a near-interface carbon interstitial in SiO2/4H-SiC(11-20) (6.3 Å into the 4H-SiC from interface 2, bonded to 1 C + 2 Si at charge +2, bonded to 1 C + 3 Si at charge -2) was studied in TASK (remark: one site in one model; the same calculation in HSE06 missed its lab check), where its position of the +2/+1 charge transition level relative to the valence-band maximum of 4H-SiC equals 0.82 eV, its position of the +1/0 charge transition level relative to the valence-band maximum of 4H-SiC equals 1.34 eV, its position of the 0/-1 charge transition level relative to the valence-band maximum of 4H-SiC equals 2.03 eV and its position of the -1/-2 charge transition level relative to the valence-band maximum of 4H-SiC equals 2.45 eV.